First-principles data

vdW-DF2 run on MgAlBF8 [Cm] finished: ΔE_mix vs. C2/m MgB2F8 and C2/m MgAl2F8 = 10.87 meV per atom